Computed values

crystal; symmetry; system; method; remark; result
clean W(110); -; "N atom (in C4H12N2Ti; bonded to 2 C and Ti, and to W of the surface) of the adsorbed product of the step Ti(NMe2)3* → Ti(NMe2)2* + NMe2* (earlier: Ti(NMe2)4 dissociates at its bond to NMe2), coverage 0.88 per nm²"; r2SCAN on r2SCAN+rVV10 geometries; the product may have lower forms; "Bader charge of N (ground state) -1.26 e; Bader charge of N (with the core hole, counting its charge) -1.21 e; adsorbate's gain of Bader electrons with the core hole (which overstates the charge transfer) 0.69"
amorphous HfO2 film with TiN(001) top and bottom electrodes; -; "N atom (bonded to 3 Hf at 2.03 to 2.15 Å and 1 Ti at 2.14 Å; 0.1 Å from the defect's centre; 2.1 Å into the amorphous HfO2 from the electrode's outer plane) at an O vacancy (2.2 Å into the amorphous HfO2 from the electrode's outer plane) in a stack"; r²SCAN; "one small model of the interface; the stack has a lower, rebuilt form; includes a wider rearrangement of the stack; atoms move off their sites"; "Bader charge of N (ground state) -1.76 e; gain of electrons on the atom with a core hole (in the bands within about 1 eV of the Fermi level) 0.00"
β-Si3N4(10-10) surface with 4.5 NH2 and 4.5 NH groups per nm²; -; "surface N atom (bonded to 2 H and Si, and to Al of the adsorbate; donating 2 H bonds to N; 0.1 Å above the adsorbate-free surface's top heavy atom) beside intact adsorbed AlMe3, coverage 0.76 per nm²"; r2SCAN on r2SCAN+rVV10 geometries; -; "Bader charge of N (ground state) -1.80 e; Bader charge of N (with the core hole, counting its charge) -1.55 e"
AlN; -; defect pair of scandium substituting for aluminum and scandium substituting for aluminum, charge 0, atom: N with 4 Al at 1.91 to 1.94 Å and 1 Sc at 2.88 Å, 2.9 Å from the defect; r²SCAN; -; "Bader charge of N (ground state) -2.40 e; change in the Bader charge of N (from the perfect crystal) 0.00 e"
wurtzite GaN; P63mc; Mg on Ga's site next to interstitial F, charge 0, atom: N with 1 F at 1.51 Å and 3 Ga at 1.96 to 2.01 Å, 1.5 Å from the defect; r²SCAN; -; "Bader charge of N (ground state) -0.81 e; change in the Bader charge of N (from the perfect crystal) 0.80 e"
H-covered Ru(0001) (θ = 1 ML, fcc sites); -; "N atom (in a molecule with no bond to the surface; bonded to N and C) of intact adsorbed benzotriazole, coverage 0.99 per nm²"; r2SCAN on r2SCAN+rVV10 geometries; -; Bader charge of N (ground state) -0.57 e
RuO2; P4_2/mnm, No. 136; nitrogen hopping between interstitial positions, at rest N takes a site of O and pushes that atom out, at the highest saddle for diffusion in three dimensions, N next to 2 O and 2 Ru; r²SCAN; run without spin, though r2SCAN would give the crystal moments; "Bader charge of N -0.23 e; Bader volume of N 8.1 Å³"
cubic BN; -; defect pair of carbon substituting for boron and carbon substituting for boron, charge 0, atom: N with 3 B at 1.48 to 1.49 Å, 2.3 Å from the defect; r²SCAN; -; "Bader charge of N (ground state) -2.17 e; change in the Bader charge of N (from the perfect crystal) 0.02 e"
bare TiN(100); -; "N atom (in C2H6N; bonded to 2 C, and to Ti of the surface) of the adsorbed product of the step W(NtBu)2(NMe2)2 → W(NtBu)2(NMe2)* + NMe2*, coverage 0.86 per nm²"; r2SCAN on r2SCAN+rVV10 geometries; the product may have lower forms; "Bader charge of N (ground state) -1.24 e; Bader charge of N (with the core hole, counting its charge) -1.20 e; adsorbate's gain of Bader electrons with the core hole (which overstates the charge transfer) 0.61"
hydroxylated α-Al2O3(0001) surface with 15.3 bridging OH groups per nm²; -; "N atom (in C9H24N3Zr; bonded to 2 C and Zr; accepting an H bond from O; one of 3 alike) of the adsorbed product of the step O-H* + Zr(NEtMe)4 → O-Zr(NEtMe)3* + HNEtMe, coverage 0.73 per nm²"; r2SCAN on r2SCAN+rVV10 geometries; the product may have lower forms; "Bader charge of N (ground state) -1.30 e; Bader charge of N (with the core hole, counting its charge) -1.21 e; adsorbate's gain of Bader electrons with the core hole (which overstates the charge transfer) 0.15"
OH-terminated α-cristobalite SiO2(101) bearing 4.9 single Si–OH groups per square nanometer; -; "N atom (in C6H17HfN2S; bonded to 2 C and Hf; one of 2 alike) of the adsorbed product of the step O-Hf(NEtMe)3* + H2S → O-Hf(NEtMe)2(SH)* + HNEtMe (earlier: Hf(NEtMe)4 binds at O-H and loses NEtMe as HNEtMe), coverage 0.61 per nm²"; r2SCAN on r2SCAN+rVV10 geometries; the product may have lower forms; "Bader charge of N (ground state) -1.27 e; Bader charge of N (with the core hole, counting its charge) -1.19 e; adsorbate's gain of Bader electrons with the core hole (which overstates the charge transfer) 0.12"
amorphous Ta2O5 with 4.7 OH per nm²; -; "N atom (in C6H17HfN2O; bonded to 2 C and Hf; one of 2 alike) of the adsorbed product of the step O-Hf(NEtMe)3* + H2O → O-Hf(NEtMe)2(OH)* + HNEtMe (earlier: Hf(NEtMe)4 binds at O-H and loses NEtMe as HNEtMe), coverage 0.79 per nm²"; r2SCAN on r2SCAN+rVV10 geometries; "one small patch, and a learned potential made the glass; the surface is metastable, as it has a lower form; the product may have lower forms"; "Bader charge of N (ground state) -1.31 e; Bader charge of N (with the core hole, counting its charge) -1.20 e; adsorbate's gain of Bader electrons with the core hole (which overstates the charge transfer) 0.13; range of the initial-state N 1s shifts over the like atoms (highest less lowest) 0.09 eV"